DFT results

Crystal; Symmetry; System; Functional; Result
SrZn2AgGa; I4mm; on the lattice of SrZn2InGa; r2SCAN+SOC; DOS near EF (about ±0.2 eV) 0.482 states/eV per atom
trigonal Sc6O; P-31m, #162; -; DFT (LDA); DOS near EF (about ±0.2 eV) 1.431 states/eV per atom
RuWCN; I41md; -; DFT-r2SCAN; DOS near EF (about ±0.2 eV) 0.554 states/eV per atom
tetragonal RuPtW; P4/nmm, #129; -; WC; DOS near EF (about ±0.2 eV) 0.616 states/eV per atom
Co3N; P6322; -; optB86b-vdW; "DOS near EF (about ±0.2 eV) 1.251 states/eV per atom; spin polarisation in the vicinity of the Fermi level -43.73 %; highest spin moment of any atom 0.848 μB"
Ta2TiWC2; P3m1; -; DFT-PBEsol; "DOS near EF (about ±0.2 eV) 0.238 states/eV per atom; Drude plasma energy ħω_p averaged over directions 1.786 eV; in-plane Drude plasma frequency 1.959 eV; bare c-axis plasma frequency ωp,c 1.376 eV; ρ × λ (directional average) 47.12 10⁻¹⁶ Ω m²; bulk resistivity × MFP, basal plane 40.26 10⁻¹⁶ Ω m²"
tetragonal GaIr2Ta; I4/mmm, #139; -; WC; "DOS near EF (about ±0.2 eV) 0.289 states/eV per atom; average band velocity magnitude at EF 3.968 10⁵ m/s"
BaIn2Sb; P4mm; -; DFT-r2SCAN; "DOS near EF (about ±0.2 eV) 0.242 states/eV per atom; average band velocity magnitude at EF 6.398 10⁵ m/s; Drude plasma energy ħω_p averaged over directions 2.930 eV; in-plane Drude plasma frequency 3.539 eV; bare c-axis plasma frequency ωp,c 0.837 eV; ρ × λ (directional average) 41.72 10⁻¹⁶ Ω m²"